Relaxed structures from a DFT study of B on Be's site next to F on O's site in BeO (P63mc)

They can include metastable forms and reference structures, such as a clean host or a free molecule. Learned potentials proposed many of the starting structures, and made any amorphous part.

A periodic cell (BBe149FO149, charge +1, net moment 1 μB), relaxed in r2SCAN:
300
Lattice="13.4541 0 0 -6.727 11.6516 0 0 0 13.1118" pbc="T T T"
Be -0.001 1.553 0.002
Be 2.685 1.554 0.007
Be 5.375 1.553 0.004
Be 1.337 3.887 0.008
Be 4.021 3.89 0.014
Be 6.717 3.889 0.001
Be -0.006 6.217 0.002
Be 2.679 6.221 0.01
Be 5.368 6.224 0.014
Be 8.07 6.22 0.004
Be -4.038 8.546 0.003
Be -1.349 8.546 0
Be 1.339 8.547 0.002
Be 4.029 8.55 0.008
Be 6.724 8.549 0.007
Be -5.383 10.875 0.004
Be -2.693 10.875 0.003
Be 5.381 10.876 0.002
O 5.381 1.556 1.649
O 8.072 1.557 1.638
O 10.765 1.552 1.641
O -1.346 3.884 1.645
O 6.726 3.884 1.647
O 9.414 3.882 1.638
O -2.694 6.214 1.646
O 8.069 6.213 1.649
O -1.348 8.546 1.65
O -0.002 10.877 1.646
O 2.69 10.875 1.645
O 0.001 1.553 1.651
O 2.691 1.554 1.656
O 1.345 3.885 1.655
O 4.035 3.885 1.658
O -0.003 6.215 1.651
O 2.688 6.215 1.657
O 5.38 6.214 1.658
O -4.038 8.544 1.653
O 1.343 8.546 1.651
O 4.035 8.544 1.655
O 6.727 8.543 1.656
O -5.381 10.874 1.653
O -2.692 10.876 1.653
O 5.383 10.874 1.651
Be 1.346 0.775 2.188
Be 4.035 0.776 2.188
Be 6.725 0.776 2.176
Be 9.422 0.774 2.171
Be 12.112 0.775 2.182
Be 0.001 3.106 2.184
Be 2.689 3.107 2.191
Be 5.379 3.107 2.185
Be 8.074 3.106 2.174
Be 10.768 3.104 2.171
Be -1.346 5.438 2.181
Be 1.342 5.439 2.188
Be 4.032 5.439 2.193
Be 6.726 5.439 2.185
Be 9.418 5.44 2.176
Be -2.692 7.769 2.185
Be -0.003 7.769 2.185
Be 2.688 7.77 2.188
Be 5.381 7.769 2.191
Be 8.072 7.768 2.188
Be -4.036 10.098 2.188
Be -1.347 10.098 2.185
Be 1.344 10.098 2.181
Be 4.038 10.097 2.184
Be 6.728 10.098 2.188
O 1.351 0.775 3.839
O 4.042 0.779 3.842
O 6.726 0.775 3.829
O 9.427 0.769 3.821
O 12.115 0.773 3.834
O 0.007 3.105 3.834
O 2.698 3.108 3.843
O 5.388 3.108 3.843
O 8.08 3.102 3.832
O 10.774 3.102 3.821
O -1.345 5.437 3.833
O 1.346 5.437 3.839
O 4.038 5.436 3.846
O 6.729 5.431 3.843
O 9.419 5.439 3.829
O -2.69 7.767 3.837
O -0.001 7.768 3.836
O 2.691 7.767 3.839
O 5.384 7.761 3.843
O 8.073 7.761 3.842
O -4.033 10.096 3.84
O -1.345 10.098 3.837
O 1.346 10.097 3.833
O 4.041 10.093 3.834
O 6.731 10.093 3.839
Be 8.081 1.53 4.335
Be 9.442 3.887 4.335
Be 10.773 1.548 4.358
Be 0.007 1.551 4.368
Be 2.694 1.553 4.373
Be 5.385 1.554 4.369
Be -1.334 3.883 4.36
Be 1.35 3.885 4.37
Be 4.039 3.885 4.374
Be 6.734 3.88 4.352
Be -2.686 6.216 4.364
Be 0.001 6.215 4.368
Be 2.689 6.215 4.372
Be 5.382 6.211 4.374
Be 8.074 6.211 4.369
Be -4.035 8.543 4.372
Be -1.345 8.544 4.369
Be 1.345 8.543 4.368
Be 4.037 8.54 4.37
Be 6.729 8.541 4.373
Be -5.378 10.873 4.372
Be -2.689 10.874 4.372
Be 0.001 10.87 4.364
Be 2.697 10.865 4.36
Be 5.387 10.87 4.368
O 8.089 1.524 5.984
O 10.775 1.547 6.017
O 0.01 1.551 6.021
O 2.7 1.555 6.027
O 5.394 1.57 6.04
O -1.327 3.883 6.012
O 1.357 3.885 6.023
O 4.056 3.883 6.039
O 6.763 3.863 6.04
O 9.451 3.884 5.984
O -2.691 6.212 6.02
O 0.001 6.215 6.021
O 2.692 6.213 6.025
O 5.391 6.197 6.039
O 8.064 6.195 6.04
O -4.039 8.538 6.027
O -1.347 8.545 6.022
O 1.345 8.543 6.021
O 4.041 8.533 6.023
O 6.73 8.535 6.027
O -5.377 10.872 6.024
O -2.687 10.88 6.027
O 0.002 10.876 6.02
O 2.7 10.859 6.012
O 5.389 10.867 6.021
Be 8.133 3.072 6.393
Be 9.444 0.746 6.539
Be 6.735 0.772 6.538
Be 5.401 3.12 6.549
Be 10.803 3.099 6.539
Be 6.725 5.413 6.549
Be 9.426 5.433 6.538
Be 1.354 0.773 6.556
Be 4.042 0.781 6.56
Be 12.125 0.767 6.551
Be 0.016 3.104 6.551
Be 2.696 3.107 6.557
Be -1.338 5.437 6.55
Be 1.344 5.439 6.556
Be 4.028 5.442 6.563
Be -2.69 7.767 6.553
Be -0.001 7.768 6.554
Be 2.689 7.768 6.556
Be 5.384 7.763 6.557
Be 8.071 7.76 6.56
Be -4.034 10.096 6.557
Be -1.345 10.098 6.553
Be 1.349 10.092 6.55
Be 4.047 10.085 6.551
Be 6.734 10.092 6.556
F 8.466 2.879 8.012
O 9.459 0.716 8.202
O 1.361 0.774 8.209
O 4.06 0.802 8.214
O 6.748 0.802 8.199
O 12.131 0.763 8.203
O 0.023 3.103 8.205
O 2.695 3.112 8.212
O 10.836 3.101 8.202
O -1.345 5.437 8.205
O 1.337 5.441 8.21
O 9.406 5.407 8.199
O 4.007 5.454 8.222
O 8.062 7.733 8.214
O -2.696 7.762 8.206
O -0.005 7.771 8.207
O 2.683 7.773 8.21
O 5.379 7.761 8.212
O -4.031 10.095 8.209
O -1.344 10.105 8.206
O 1.345 10.097 8.205
O 4.05 10.08 8.205
O 6.737 10.086 8.209
O 5.399 3.204 8.278
O 6.651 5.374 8.278
Be 8.122 1.425 8.747
Be 0.016 1.549 8.741
Be 10.8 1.532 8.735
Be 2.695 1.557 8.749
Be -1.303 3.884 8.742
Be 1.343 3.888 8.746
Be 9.554 3.904 8.747
Be -2.683 6.218 8.738
Be -0.005 6.22 8.742
Be -4.039 8.539 8.743
Be -1.349 8.546 8.741
Be 1.337 8.546 8.742
Be 4.031 8.544 8.746
Be 6.726 8.539 8.749
Be 2.712 10.837 8.742
Be -5.376 10.871 8.744
Be -2.688 10.88 8.743
Be 0 10.865 8.738
Be 5.394 10.863 8.741
Be 5.402 1.561 8.766
Be 3.974 3.924 8.774
B 6.553 3.984 8.849
Be 2.662 6.23 8.75
Be 5.315 6.248 8.774
Be 8.076 6.193 8.766
O 6.63 3.94 10.349
O 0.001 1.554 10.392
O 2.688 1.558 10.397
O 5.378 1.569 10.398
O 8.07 1.569 10.357
O 10.766 1.552 10.384
O -1.347 3.885 10.392
O 1.335 3.888 10.396
O 4.001 3.898 10.409
O 9.403 3.878 10.357
O -2.702 6.21 10.385
O -0.01 6.218 10.392
O 2.673 6.224 10.4
O 5.351 6.237 10.409
O 8.057 6.21 10.398
O -4.042 8.543 10.391
O -1.352 8.548 10.39
O 6.722 8.544 10.397
O 1.336 8.551 10.392
O 4.027 8.551 10.396
O -5.382 10.875 10.394
O -2.693 10.88 10.391
O -0.003 10.886 10.385
O 2.689 10.875 10.392
O 5.382 10.873 10.392
Be 1.343 0.775 10.931
Be 4.025 0.775 10.933
Be 6.719 0.779 10.929
Be 9.428 0.774 10.925
Be 12.115 0.773 10.927
Be -0.004 3.106 10.932
Be 2.664 3.108 10.942
Be 8.063 3.112 10.888
Be 10.771 3.099 10.925
Be -1.349 5.439 10.928
Be 1.331 5.443 10.934
Be 9.412 5.442 10.929
Be -2.695 7.77 10.927
Be -0.007 7.772 10.929
Be 2.679 7.777 10.934
Be 5.367 7.79 10.942
Be 8.068 7.778 10.933
Be -4.039 10.099 10.929
Be -1.35 10.1 10.927
Be 1.342 10.1 10.928
Be 4.035 10.101 10.932
Be 6.727 10.1 10.931
Be 5.312 3.106 10.955
Be 4.006 5.455 10.952
Be 6.693 5.498 10.955
O 8.052 3.118 12.536
O 1.344 0.777 12.58
O 4.034 0.779 12.579
O 6.724 0.783 12.569
O 9.411 0.783 12.566
O 12.107 0.778 12.574
O -0.005 3.107 12.579
O 2.683 3.109 12.586
O 5.37 3.114 12.578
O 10.754 3.109 12.566
O -1.352 5.439 12.575
O 1.338 5.44 12.582
O 4.026 5.443 12.59
O 6.715 5.443 12.578
O 9.411 5.436 12.569
O -2.695 7.768 12.575
O -0.005 7.77 12.577
O 2.685 7.773 12.582
O 5.376 7.774 12.586
O 8.069 7.768 12.579
O -4.037 10.098 12.578
O -1.348 10.101 12.575
O 1.341 10.102 12.575
O 4.033 10.102 12.579
O 6.726 10.099 12.58
Be 8.067 1.558 13.1
Be 10.763 1.553 13.106
Be -1.348 3.886 13.109
Be 9.411 3.886 13.1
Be -2.693 6.216 13.11
Be -0.003 10.875 13.11
Be 2.687 10.876 13.109

A periodic cell (BBe149FO149), relaxed in r2SCAN:
300
Lattice="13.4541 0 0 -6.727 11.6516 0 0 0 13.1118" pbc="T T T"
Be 0.001 1.567 0.004
Be 2.694 1.563 0.002
Be 10.762 1.561 0.003
Be -1.343 3.892 -0.001
Be 5.383 6.255 0.004
Be 8.086 6.284 0.007
Be -1.347 8.541 0.002
Be -4.014 8.59 0.043
Be 4.029 8.564 0.008
Be -5.38 10.896 0.013
Be -2.688 10.883 0.005
Be -0.001 10.866 -0.001
Be 2.69 10.876 -0.001
Be 5.374 10.897 0.011
Be 6.715 8.599 0.071
O 5.386 1.562 1.64
O 8.07 1.561 1.637
O -1.345 3.889 1.649
O 1.349 3.889 1.648
O 4.042 3.89 1.638
O 6.73 3.905 1.601
O 9.415 3.891 1.636
O 0.001 6.216 1.649
O 2.695 6.218 1.647
O 5.388 6.223 1.648
O 0 10.877 1.65
O 0 1.562 1.654
O 2.695 1.561 1.651
O 10.759 1.56 1.65
O -2.692 6.219 1.65
O 8.074 6.228 1.653
O -1.342 8.547 1.656
O 1.344 8.546 1.652
O -4.017 8.566 1.691
O 4.027 8.556 1.665
O 6.718 8.572 1.699
O -5.379 10.887 1.665
O -2.685 10.885 1.657
O 2.686 10.881 1.651
O 5.376 10.888 1.663
Be 1.347 0.786 2.19
Be 4.039 0.782 2.185
Be 6.728 0.777 2.178
Be 9.416 0.78 2.181
Be 12.107 0.786 2.188
Be 0.001 3.113 2.184
Be 2.694 3.113 2.181
Be 5.388 3.117 2.163
Be 8.069 3.116 2.162
Be 10.763 3.112 2.179
Be -1.346 5.442 2.183
Be 1.347 5.442 2.183
Be 4.039 5.444 2.178
Be 6.731 5.448 2.176
Be 9.418 5.446 2.181
Be -2.685 7.773 2.199
Be 0 7.769 2.187
Be 2.689 7.773 2.188
Be 5.375 7.782 2.197
Be 8.077 7.788 2.196
Be -4.031 10.112 2.205
Be -1.345 10.099 2.189
Be 1.345 10.098 2.186
Be 4.032 10.106 2.192
Be 6.724 10.12 2.209
O 1.347 0.782 3.838
O 4.037 0.776 3.834
O 6.726 0.773 3.828
O 9.416 0.776 3.83
O 12.108 0.782 3.836
O 0.001 3.111 3.834
O 2.693 3.109 3.83
O 5.384 3.106 3.816
O 8.07 3.105 3.814
O 10.763 3.108 3.828
O -1.345 5.438 3.834
O 1.346 5.438 3.834
O 4.035 5.437 3.827
O 6.726 5.434 3.826
O 9.418 5.436 3.83
O -2.69 7.766 3.848
O -0.001 7.766 3.84
O 2.689 7.767 3.839
O 5.378 7.769 3.843
O 8.072 7.769 3.845
O -1.347 10.095 3.841
O 1.344 10.095 3.837
O 4.034 10.1 3.841
O -4.036 10.102 3.851
O 6.726 10.107 3.853
Be 6.727 3.878 4.349
Be 5.381 1.549 4.359
Be 8.071 1.549 4.357
Be 0 1.557 4.37
Be 2.692 1.555 4.368
Be 10.762 1.554 4.365
Be -1.345 3.885 4.366
Be 1.346 3.886 4.367
Be 4.037 3.884 4.357
Be 9.417 3.881 4.355
Be -2.69 6.213 4.372
Be 0 6.213 4.372
Be 2.69 6.214 4.369
Be 5.378 6.216 4.361
Be 8.073 6.215 4.364
Be -4.038 8.543 4.383
Be -1.347 8.54 4.379
Be 1.344 8.541 4.375
Be 4.034 8.545 4.376
Be 6.726 8.546 4.379
Be -5.38 10.88 4.38
Be -2.692 10.872 4.378
Be -0.002 10.869 4.37
Be 2.689 10.872 4.372
Be 5.378 10.879 4.376
O 5.378 1.539 6.011
O 8.071 1.54 6.01
O 10.761 1.547 6.013
O 0 1.553 6.018
O 2.692 1.55 6.018
O -1.345 3.88 6.016
O 1.347 3.882 6.018
O 4.037 3.877 6.009
O 6.725 3.861 5.998
O 9.417 3.869 6.004
O -2.692 6.207 6.02
O -0.001 6.209 6.023
O 2.691 6.209 6.02
O 5.376 6.209 6.005
O 8.07 6.201 6.012
O -4.046 8.532 6.036
O -1.352 8.535 6.03
O 1.343 8.537 6.025
O 4.036 8.54 6.025
O 6.727 8.539 6.029
O -5.379 10.875 6.024
O -2.696 10.863 6.029
O -0.004 10.864 6.021
O 2.689 10.866 6.022
O 5.376 10.875 6.019
Be 6.725 0.761 6.547
Be 9.421 0.764 6.549
Be 2.689 3.102 6.549
Be 5.372 3.088 6.527
Be 8.079 3.088 6.527
Be 10.767 3.098 6.544
Be 4.035 5.432 6.547
Be 6.717 5.423 6.511
Be 9.42 5.422 6.541
Be 1.345 0.775 6.556
Be 4.03 0.762 6.552
Be 12.109 0.774 6.552
Be 0.001 3.105 6.552
Be -1.347 5.433 6.556
Be 1.346 5.435 6.556
Be 8.063 7.749 6.575
Be -2.702 7.759 6.57
Be -0.004 7.761 6.562
Be 2.693 7.763 6.563
Be 5.381 7.762 6.561
Be -4.045 10.083 6.571
Be -1.351 10.085 6.562
Be 1.344 10.088 6.558
Be 4.038 10.09 6.562
Be 6.726 10.102 6.551
O 6.699 5.38 8.138
O 1.346 0.78 8.204
O 4.027 0.756 8.204
O 6.723 0.756 8.202
O 9.421 0.761 8.201
O 12.111 0.78 8.199
O 0.004 3.107 8.202
O 2.693 3.101 8.2
O 5.374 3.077 8.188
O 8.073 3.081 8.191
O 10.772 3.091 8.192
O -1.347 5.43 8.207
O 1.348 5.434 8.208
O 4.038 5.423 8.2
O 9.426 5.399 8.179
O 5.389 7.749 8.21
O 8.044 7.714 8.237
O -2.712 7.75 8.222
O -0.007 7.759 8.212
O 2.695 7.759 8.212
O -4.055 10.071 8.223
O -1.355 10.081 8.211
O 1.344 10.085 8.208
O 4.042 10.088 8.211
O 6.726 10.118 8.181
Be 6.722 3.848 8.604
Be 2.688 1.547 8.738
Be 5.371 1.517 8.728
Be 8.075 1.519 8.727
Be 10.769 1.542 8.735
Be 0.002 1.555 8.739
Be -1.342 3.878 8.736
Be 1.348 3.883 8.737
Be 4.033 3.874 8.725
Be 9.433 3.855 8.726
Be 8.05 6.111 8.712
Be -2.705 6.197 8.741
Be -0.002 6.208 8.743
Be 2.699 6.209 8.744
Be 5.399 6.184 8.718
Be 1.347 8.53 8.747
Be 6.721 8.575 8.738
Be -2.708 10.846 8.746
Be -0.006 10.849 8.741
Be -5.387 10.878 8.745
Be 2.695 10.854 8.742
Be 5.381 10.881 8.74
Be -4.082 8.501 8.789
Be -1.364 8.524 8.752
Be 4.053 8.528 8.772
F 6.702 3.62 10.307
O 7.994 5.734 10.263
O 6.685 8.776 10.34
O 5.364 1.505 10.385
O 8.079 1.507 10.383
O 10.767 1.541 10.388
O 0.003 1.568 10.393
O 2.696 1.558 10.391
O 9.46 3.788 10.379
O -1.337 3.878 10.388
O 1.355 3.886 10.389
O 4.051 3.858 10.381
O 5.455 6.121 10.362
O -2.728 6.182 10.391
O -0.001 6.206 10.393
O 2.724 6.199 10.393
O -4.119 8.497 10.433
O -1.374 8.52 10.4
O 1.347 8.526 10.395
O 4.061 8.528 10.405
O -2.708 10.845 10.395
O -0.008 10.847 10.391
O -5.374 10.92 10.398
O 2.691 10.853 10.391
O 5.358 10.93 10.392
Be 4.017 0.74 10.925
Be 6.723 0.737 10.922
Be 9.434 0.741 10.922
Be 1.351 0.798 10.931
Be 12.105 0.796 10.93
Be 5.295 3.016 10.936
Be 8.169 3.017 10.928
Be 0.008 3.115 10.925
Be 2.686 3.105 10.923
Be 10.796 3.077 10.925
Be 9.395 5.346 10.912
Be -1.357 5.434 10.923
Be 1.359 5.441 10.924
Be 4.082 5.418 10.927
Be -2.756 7.745 10.938
Be -0.009 7.759 10.927
Be 2.728 7.764 10.926
Be -4.066 10.071 10.936
Be -1.361 10.071 10.929
Be 1.348 10.076 10.925
Be 4.051 10.076 10.925
Be 6.708 10.214 10.932
Be 5.594 7.746 10.983
B 6.88 6.229 11.054
Be 7.788 7.869 11.099
O 5.391 3.112 12.544
O 8.071 3.112 12.537
O 6.744 5.501 12.495
O 1.349 0.799 12.584
O 4.04 0.783 12.576
O 6.727 0.773 12.57
O 9.417 0.78 12.573
O 12.107 0.798 12.584
O 0.004 3.119 12.577
O 2.7 3.118 12.573
O 10.765 3.113 12.577
O -1.35 5.442 12.575
O 1.352 5.443 12.575
O 4.056 5.448 12.572
O 9.404 5.452 12.565
O -2.697 7.774 12.591
O -0.002 7.767 12.578
O 2.693 7.772 12.582
O 5.374 7.813 12.635
O -4.031 10.126 12.591
O -1.347 10.097 12.581
O 1.345 10.096 12.578
O 4.034 10.113 12.584
O 6.72 10.144 12.597
O 8.092 7.877 12.715
Be 6.735 3.915 13.044
Be 5.387 1.549 13.108
Be 8.071 1.547 13.104
Be 1.349 3.893 13.11
Be 4.041 3.898 13.106
Be 9.42 3.9 13.103
Be -2.696 6.224 13.107
Be 0 6.217 13.109
Be 2.697 6.223 13.107
Be 1.346 8.541 13.11

A periodic cell (BBe149FO149, charge -1, net moment 1 μB), relaxed in r2SCAN:
300
Lattice="13.4541 0 0 -6.727 11.6516 0 0 0 13.1118" pbc="T T T"
Be 2.684 1.549 0.001
Be -0.005 1.553 -0.001
Be 1.336 3.881 0.003
Be 4.021 3.876 0.008
Be -0.008 6.216 0.004
Be 2.661 6.218 0.017
Be 1.335 8.549 0.004
Be 4 8.572 0.031
Be 6.704 8.565 0.045
Be 2.683 10.888 0.001
Be 5.374 10.882 0.002
Be 5.289 6.25 0.082
O 8.065 1.561 1.644
O 10.757 1.56 1.647
O -1.352 3.885 1.646
O 6.711 3.888 1.644
O 9.409 3.892 1.635
O -2.701 6.216 1.639
O 8.056 6.213 1.646
O -1.348 8.548 1.649
O -0.005 1.555 1.652
O 2.685 1.553 1.655
O 5.376 1.555 1.651
O 1.337 3.885 1.656
O 4.024 3.884 1.664
O -0.008 6.217 1.655
O 2.672 6.22 1.671
O 5.344 6.228 1.706
O -4.036 8.551 1.656
O 1.335 8.551 1.66
O 4.009 8.562 1.685
O 6.712 8.557 1.686
O -5.387 10.878 1.656
O -2.692 10.877 1.653
O -0.004 10.879 1.65
O 2.681 10.885 1.657
O 5.373 10.882 1.659
Be 1.341 0.777 2.185
Be 4.033 0.777 2.184
Be 6.722 0.781 2.179
Be 9.409 0.785 2.18
Be 12.102 0.782 2.184
Be -0.006 3.107 2.184
Be 2.684 3.105 2.189
Be 5.375 3.109 2.183
Be 8.059 3.115 2.169
Be 10.754 3.113 2.173
Be -1.354 5.44 2.176
Be 1.334 5.438 2.193
Be 4.013 5.436 2.212
Be 6.711 5.44 2.185
Be 9.405 5.443 2.171
Be -2.696 7.774 2.175
Be -0.007 7.772 2.187
Be 2.675 7.774 2.204
Be 5.36 7.784 2.213
Be 8.068 7.772 2.18
Be -4.038 10.1 2.182
Be -1.349 10.101 2.182
Be 1.338 10.104 2.188
Be 4.024 10.11 2.199
Be 6.721 10.108 2.197
O 1.343 0.779 3.836
O 4.035 0.778 3.835
O 6.726 0.777 3.832
O 9.416 0.779 3.833
O 12.106 0.78 3.835
O -0.002 3.107 3.834
O 2.687 3.106 3.839
O 5.378 3.107 3.837
O 8.068 3.108 3.823
O 10.763 3.107 3.822
O -1.345 5.437 3.826
O 1.342 5.436 3.843
O 6.722 5.438 3.838
O 9.416 5.439 3.823
O -2.688 7.77 3.826
O 0 7.769 3.838
O 8.071 7.769 3.835
O -4.037 10.102 3.833
O -1.345 10.099 3.834
O 1.344 10.099 3.84
O 4.033 10.103 3.848
O 6.724 10.105 3.844
O 4.027 5.435 3.855
O 2.685 7.768 3.853
O 5.374 7.772 3.857
Be -0.001 1.553 4.37
Be 2.69 1.552 4.372
Be 5.381 1.553 4.37
Be 8.07 1.555 4.365
Be 10.761 1.555 4.366
Be -1.347 3.884 4.362
Be 1.344 3.882 4.374
Be 4.033 3.881 4.378
Be 6.725 3.884 4.369
Be 9.416 3.88 4.35
Be -2.687 6.217 4.353
Be -0.001 6.215 4.37
Be 2.687 6.214 4.386
Be 5.379 6.214 4.382
Be 8.07 6.215 4.364
Be -4.033 8.547 4.362
Be -1.345 8.546 4.37
Be 1.344 8.546 4.38
Be 4.033 8.547 4.388
Be 6.724 8.548 4.374
Be -5.38 10.877 4.372
Be -2.69 10.876 4.369
Be -0.001 10.876 4.372
Be 2.689 10.878 4.377
Be 5.379 10.879 4.377
O 5.385 1.549 6.015
O 8.076 1.547 6.011
O 10.767 1.549 6.014
O 0.002 1.552 6.018
O 2.693 1.552 6.019
O -1.34 3.881 6.011
O 1.348 3.881 6.021
O 4.036 3.881 6.022
O 6.732 3.881 6.016
O 9.427 3.87 5.988
O -2.672 6.215 5.993
O 0.01 6.213 6.018
O 2.696 6.212 6.033
O 5.389 6.208 6.031
O 8.081 6.211 6.012
O -4.024 8.548 6.004
O -1.337 8.545 6.018
O 1.352 8.543 6.028
O 4.041 8.54 6.036
O 6.725 8.547 6.016
O -5.377 10.876 6.016
O -2.684 10.874 6.016
O 0.005 10.873 6.021
O 2.695 10.871 6.025
O 5.381 10.876 6.022
Be 8.08 3.101 6.548
Be 10.77 3.101 6.545
Be -1.333 5.435 6.546
Be 9.447 5.421 6.505
Be 8.081 7.784 6.534
Be 1.349 0.774 6.556
Be 4.041 0.774 6.557
Be 6.731 0.776 6.558
Be 9.421 0.773 6.556
Be 12.111 0.774 6.557
Be 0.004 3.104 6.554
Be 2.695 3.103 6.56
Be 5.384 3.102 6.56
Be 1.353 5.434 6.561
Be 4.044 5.431 6.57
Be 6.735 5.427 6.563
Be -2.684 7.766 6.552
Be 0.006 7.767 6.56
Be 2.699 7.765 6.573
Be 5.39 7.759 6.576
Be -4.03 10.098 6.557
Be -1.341 10.097 6.558
Be 1.35 10.096 6.563
Be 4.041 10.093 6.569
Be 6.731 10.101 6.555
O 9.477 5.404 8.118
O 1.348 0.777 8.202
O 4.038 0.774 8.199
O 6.734 0.774 8.204
O 9.43 0.766 8.202
O 12.114 0.774 8.204
O 0.009 3.101 8.202
O 2.691 3.101 8.205
O 5.373 3.097 8.186
O 8.1 3.093 8.178
O 10.782 3.096 8.193
O -1.315 5.428 8.191
O 1.36 5.43 8.207
O 4.05 5.426 8.216
O 6.766 5.435 8.222
O 5.397 7.745 8.226
O -2.672 7.757 8.193
O 0.015 7.763 8.206
O 2.704 7.759 8.22
O 8.082 7.79 8.157
O -4.029 10.107 8.193
O -1.338 10.095 8.204
O 1.355 10.093 8.209
O 4.048 10.087 8.216
O 6.731 10.109 8.192
Be 8.143 6.222 8.572
Be 0.006 1.548 8.741
Be 2.695 1.547 8.741
Be 10.77 1.547 8.737
Be 5.384 1.552 8.747
Be 8.082 1.551 8.746
Be -1.332 3.878 8.735
Be 1.353 3.877 8.744
Be 4.045 3.87 8.75
Be 9.43 3.874 8.709
Be -2.652 6.208 8.728
Be 0.02 6.21 8.741
Be -1.335 8.541 8.745
Be 6.742 8.556 8.736
Be -5.372 10.872 8.742
Be -2.688 10.873 8.746
Be 0.007 10.873 8.744
Be 2.702 10.866 8.748
Be 5.389 10.872 8.747
Be 6.74 3.855 8.785
Be 2.706 6.205 8.754
Be 5.412 6.176 8.78
Be 1.36 8.539 8.751
Be 4.06 8.527 8.778
Be -4.019 8.553 8.78
F 8.635 6.406 10.057
O 6.712 3.668 10.323
O 2.685 1.544 10.391
O 5.361 1.507 10.389
O 8.102 1.519 10.389
O 0.002 1.551 10.391
O 10.769 1.554 10.388
O 4.012 3.849 10.398
O -1.33 3.874 10.387
O 1.344 3.875 10.395
O 9.433 3.895 10.364
O 5.279 6.132 10.437
O -2.574 6.201 10.389
O 0.033 6.21 10.391
O 2.681 6.2 10.403
O -1.304 8.549 10.389
O 1.364 8.541 10.398
O 4.051 8.532 10.418
O -3.933 8.611 10.367
O 6.717 8.632 10.351
O -5.373 10.891 10.389
O -2.676 10.886 10.39
O 0.013 10.869 10.391
O 2.704 10.864 10.395
O 5.381 10.89 10.396
Be 1.349 0.772 10.925
Be 4.035 0.763 10.925
Be 6.731 0.778 10.913
Be 9.423 0.768 10.923
Be 12.108 0.779 10.925
Be 0.003 3.098 10.925
Be 2.686 3.086 10.929
Be 5.399 3.084 10.903
Be 8.036 3.12 10.898
Be 10.765 3.104 10.912
Be -1.294 5.432 10.927
Be 1.35 5.43 10.931
Be 9.541 5.413 10.905
Be -2.684 7.794 10.905
Be 0.017 7.768 10.925
Be 2.714 7.762 10.938
Be -4.023 10.077 10.914
Be -1.34 10.1 10.918
Be 1.355 10.095 10.926
Be 4.049 10.081 10.932
Be 6.741 10.12 10.922
Be 3.986 5.381 10.96
Be 5.485 7.714 11.005
Be 7.656 7.524 11.078
B 6.602 6.045 11.226
O 9.393 5.459 12.538
O 1.338 0.779 12.581
O 4.027 0.775 12.583
O 6.723 0.781 12.574
O 9.413 0.786 12.579
O 12.102 0.786 12.58
O -0.008 3.105 12.579
O 2.675 3.1 12.585
O 5.354 3.094 12.578
O 8.054 3.125 12.569
O 10.751 3.118 12.567
O -1.346 5.435 12.582
O 1.329 5.434 12.587
O 3.986 5.434 12.613
O -2.688 7.773 12.575
O -0.002 7.767 12.581
O 2.673 7.771 12.596
O 8.067 7.809 12.646
O -4.036 10.112 12.583
O -1.346 10.101 12.577
O 1.342 10.102 12.581
O 4.023 10.115 12.59
O 6.718 10.11 12.588
O 6.584 5.455 12.657
O 5.324 7.81 12.674
Be 5.371 1.553 13.104
Be 8.062 1.569 13.097
Be 10.754 1.562 13.105
Be -1.353 3.886 13.107
Be 6.684 3.878 13.077
Be 9.394 3.896 13.089
Be -2.7 6.229 13.096
Be 8.028 6.237 13.087
Be -1.35 8.547 13.104
Be -4.037 8.56 13.094
Be -5.383 10.874 13.11
Be -2.696 10.876 13.107
Be -0.004 10.881 13.106
